PBEsol+DMFT gives Ga5Mn3 in Pmmm a computed band gap of 0.00 eV.
HSE06+D3 gives SeTe2 in P63mc a computed band gap of 0.85 eV.
r²SCAN+rVV10 gives NbNi5 in C2/m a computed band gap of 0.00 eV.
HSE gives PtRe3 in Pm-3m (fixed Mn3Pt cell) a computed band gap of 0.00 eV.
HSE predicts that RhN2 in Pnnm has a computed band gap of 0.00 eV.
mBEEF predicts that Bi3CrS2Se6 in C2/m has a computed band gap of 0.00 eV.
HSE predicts that GaN3ScY in Imm2 (pressure: 5 GPa) has a computed band gap of 1.98 eV.
vdW-DF-C09 predicts that HfO10Ti2Zr2 in R3m (pressure: 10 GPa) has a computed band gap of 1.89 eV.
r²SCAN gives Mo2Nb2V3 in R-3m a computed band gap of 0.00 eV.
HSE06+D3(BJ) gives C2H7N3O2 in P-1 (at 4 GPa) a computed band gap of 5.00 eV.
HSE12s predicts that AuCu3-type GdSn3 (remark: not the ground state) has a computed band gap of 0.00 eV.
HSE gives AgCrLiO4 in I-4 (+3.6% strain along the [001] axis, no transverse cell relaxation) a computed band gap of 3.33 eV.
r²SCAN+D3(BJ)-ATM predicts that C12H4I4O2S4 in P-1 has a computed band gap of 0.00 eV.
HSE gives As3Ba2Pd2Pt2 in I-4m2 (fixed Ba2Pt2Pd2P3 cell) a computed band gap of 0.00 eV.
HSE predicts that AlAsIn4P4 in R3m (-1% (11-20) biaxial strain) has a computed band gap of 1.41 eV.
HSE gives Al6BaMn in P4/mmm (remark: doubtful: it relaxed to a cell whose proportions differ from the given one's by over 8%) a computed band gap of 0.00 eV.